Simulation summary

| crystal | symmetry | case | theory | remark | specific surface energy [J/m²] |
|---|---|---|---|---|---|
| (010)-oriented Sc₂ZrN₂ surface | Immm | - | DFT-r2SCAN | - | 1.44 |
| CdZn4O5 | I-4m2 | (100) surface | DFT-r2SCAN | - | 1.07 |
| (332)-oriented ordered In₁.₅Ga₀.₅O₃ surface | Ia3̄ | - | DFT-r2SCAN | - | 1.13 |
| (332̄)-oriented Li₄MnSn₂Se₇ surface | Cc | - | DFT-r2SCAN | - | 0.37 |
| D03 Ta3W | Fm-3m | (210) surface | DFT-r2SCAN | - | 3.03 |
| (001)-oriented stannite Cu₂ZnSiTe₄ surface | - | - | DFT-r2SCAN | may be polar | 0.91 |
| zinc molybdenum oxide (ZnMoO₄) | P1̄ | (011) surface | DFT-r2SCAN | - | 0.40 |
| (211)-oriented Pt₇In surface | Fm3̄m | - | DFT-r2SCAN | - | 1.69 |